Simulation summary

AgAu3Cd2O8 in P-1 by MACE-MPA-0 (machine-learned potential) → VRH shear modulus G 36.58 GPa, Hill-averaged Young's modulus 97.56 GPa, highest phonon frequency at q = 0 for the cell used in the calculation 565.5 cm^-1, alloy formation enthalpy from the I41/a parent compounds Ag2CdO4 and Au2CdO4 -4.980 meV atom⁻¹, ν_H 0.334, polycrystalline longitudinal sound velocity 3.957 km/s
Br4Cs2Mg in I4/mmm by HSE06 → VRH shear modulus G 7.22 GPa, Hill-averaged Young's modulus 18.71 GPa, single-crystal elastic constant C11 28.83 GPa, single-crystal elastic constant C12 8.07 GPa, single-crystal elastic constant C13 8.81 GPa, single-crystal elastic constant C33 27.97 GPa
BaIS in C2/m by PBEsol → VRH shear modulus G 10.15 GPa, Hill-averaged Young's modulus 26.52 GPa, ν_H 0.306, polycrystalline longitudinal sound velocity 2.781 km/s, S-wave velocity of the polycrystalline material 1.470 km/s
CSnV2 MAX phase in P6_3/mmc by PET-MAD-S 1.6 (machine-learned potential) → VRH shear modulus G 81.22 GPa, Hill-averaged Young's modulus 206.1 GPa, single-crystal elastic constant C11 238.9 GPa, single-crystal elastic constant C12 90.64 GPa, single-crystal elastic constant C13 101.1 GPa, single-crystal elastic constant C33 276.9 GPa
GaNNb3 in Cmcm by PET-OMat-S (machine-learned potential) → VRH shear modulus G 79.43 GPa, Hill-averaged Young's modulus 208.7 GPa, highest phonon frequency at q = 0 for the cell used in the calculation 580.6 cm^-1, ν_H 0.313, polycrystalline longitudinal sound velocity 6.016 km/s, S-wave velocity of the polycrystalline material 3.136 km/s
AlMnSi in I4mm by SevenNet-0 (machine-learned potential) → VRH shear modulus G 54.57 GPa, Hill-averaged Young's modulus 146.9 GPa, single-crystal elastic constant C11 181.1 GPa, single-crystal elastic constant C12 150.2 GPa, single-crystal elastic constant C13 125.4 GPa, single-crystal elastic constant C33 288.3 GPa
LaGaAl3 in I4mm by PET-OMAD-S (machine-learned potential) → VRH shear modulus G 17.63 GPa, Hill-averaged Young's modulus 48.73 GPa, single-crystal elastic constant C11 83.51 GPa, single-crystal elastic constant C12 62.63 GPa, single-crystal elastic constant C13 55.47 GPa, single-crystal elastic constant C33 109.4 GPa
As4GeSnZn2 in I-4 by SevenNet-0 (machine-learned potential) → VRH shear modulus G 14.95 GPa, Hill-averaged Young's modulus 40.92 GPa, single-crystal elastic constant C11 65.90 GPa, single-crystal elastic constant C12 44.96 GPa, single-crystal elastic constant C13 44.92 GPa, single-crystal elastic constant C33 66.70 GPa
AgCu7 in I4/mmm by MACE-MPA-0 (machine-learned potential) → VRH shear modulus G 43.78 GPa, Hill-averaged Young's modulus 117.5 GPa, single-crystal elastic constant C11 155.5 GPa, single-crystal elastic constant C12 107.9 GPa, single-crystal elastic constant C13 110.0 GPa, single-crystal elastic constant C33 148.1 GPa
BeZn3Te4 in P-43m by PET-MAD-S 1.6 (machine-learned potential) → VRH shear modulus G 26.25 GPa, Hill-averaged Young's modulus 66.83 GPa, single-crystal elastic constant C11 71.87 GPa, single-crystal elastic constant C12 37.61 GPa, single-crystal elastic constant C44 34.96 GPa, ν_H 0.273
Ag3Co7 in Amm2 by EAM (force field) → VRH shear modulus G 43.03 GPa, Hill-averaged Young's modulus 117.8 GPa, ν_H 0.369, polycrystalline longitudinal sound velocity 4.701 km/s, S-wave velocity of the polycrystalline material 2.145 km/s, θ_D from elastic constants 305.6 K
GaInPd9Ta in I4/mmm by MACE-MPA-0 (machine-learned potential) → VRH shear modulus G 67.97 GPa, Hill-averaged Young's modulus 179.4 GPa, single-crystal elastic constant C11 269.6 GPa, single-crystal elastic constant C12 98.22 GPa, single-crystal elastic constant C13 134.3 GPa, single-crystal elastic constant C33 220.4 GPa
CoRu3Cu3 in Imm2 by PET-OMat-S (machine-learned potential) → VRH shear modulus G 78.76 GPa, Hill-averaged Young's modulus 207.2 GPa, highest phonon frequency at q = 0 for the cell used in the calculation 254.1 cm^-1, ν_H 0.316, polycrystalline longitudinal sound velocity 5.322 km/s, S-wave velocity of the polycrystalline material 2.763 km/s
Pd5PtSiY2 in Cm by PET-MAD-S 1.6 (machine-learned potential) → VRH shear modulus G 43.72 GPa, Hill-averaged Young's modulus 118.7 GPa, highest phonon frequency at q = 0 for the cell used in the calculation 442.4 cm^-1, ν_H 0.357, polycrystalline longitudinal sound velocity 4.485 km/s, S-wave velocity of the polycrystalline material 2.114 km/s
LaYCu2S2Te2 in Pc by PET-MAD-S 1.6+D3(BJ) (machine-learned potential) → VRH shear modulus G 28.60 GPa, Hill-averaged Young's modulus 75.08 GPa, highest phonon frequency at q = 0 for the cell used in the calculation 301.4 cm^-1, alloy formation enthalpy from the P21/c parent compounds YCuSTe and LaCuSTe 9.897 meV atom⁻¹, ν_H 0.313, polycrystalline longitudinal sound velocity 4.088 km/s
Cu3Pd8 in C2/m by PET-OMat-S (machine-learned potential) → VRH shear modulus G 46.29 GPa, Hill-averaged Young's modulus 126.5 GPa, ν_H 0.367, polycrystalline longitudinal sound velocity 4.496 km/s, S-wave velocity of the polycrystalline material 2.062 km/s, θ_D from elastic constants 284.0 K
O3SiZn in Pnma by rigid-ion Morse (force field) → VRH shear modulus G 117.1 GPa, Hill-averaged Young's modulus 302.6 GPa, highest phonon frequency at q = 0 for the cell used in the calculation 938.1 cm^-1, ν_H 0.292, polycrystalline longitudinal sound velocity 8.524 km/s, S-wave velocity of the polycrystalline material 4.620 km/s
BaGe2N4Sr in I-4 by MACE-MPA-0 (machine-learned potential) → VRH shear modulus G 43.97 GPa, Hill-averaged Young's modulus 116.3 GPa, single-crystal elastic constant C11 223.9 GPa, single-crystal elastic constant C12 75.09 GPa, single-crystal elastic constant C13 88.65 GPa, single-crystal elastic constant C33 104.9 GPa
CoIn2 in I4/mcm by MACE-MPA-0 (machine-learned potential) → VRH shear modulus G 43.08 GPa, Hill-averaged Young's modulus 107.8 GPa, single-crystal elastic constant C11 139.7 GPa, single-crystal elastic constant C12 65.00 GPa, single-crystal elastic constant C13 36.43 GPa, single-crystal elastic constant C33 106.7 GPa
Au3KNa2P2 in R-3m by PBEsol → VRH shear modulus G 14.14 GPa, Hill-averaged Young's modulus 37.48 GPa, single-crystal elastic constant C11 51.24 GPa, single-crystal elastic constant C12 26.42 GPa, single-crystal elastic constant C13 24.70 GPa, single-crystal elastic constant C33 70.73 GPa
Y6PdBi2 in P-62m by PET-MAD-S 1.6 (machine-learned potential) → VRH shear modulus G 31.48 GPa, Hill-averaged Young's modulus 80.09 GPa, single-crystal elastic constant C11 98.96 GPa, single-crystal elastic constant C12 41.65 GPa, single-crystal elastic constant C13 40.93 GPa, single-crystal elastic constant C33 83.98 GPa
Ru3Co2Rh3 in Pmm2 by MACE-MPA-0 (machine-learned potential) → VRH shear modulus G 138.5 GPa, Hill-averaged Young's modulus 353.7 GPa, highest phonon frequency at q = 0 for the cell used in the calculation 238.4 cm^-1, alloy formation enthalpy from the Pmm2 parent compounds Ru3Rh5 and Ru3Co5 22.96 meV atom⁻¹, ν_H 0.277, polycrystalline longitudinal sound velocity 6.279 km/s
half-Heusler IrMnSn by PET-OMat-S (machine-learned potential) → VRH shear modulus G 21.16 GPa, Hill-averaged Young's modulus 59.80 GPa, single-crystal elastic constant C11 143.2 GPa, single-crystal elastic constant C12 100.8 GPa, single-crystal elastic constant C44 21.13 GPa, ν_H 0.413
MgCd2ZnO4 in Cm by SevenNet-l3i5 (machine-learned potential) → VRH shear modulus G 28.00 GPa, Hill-averaged Young's modulus 77.18 GPa, ν_H 0.378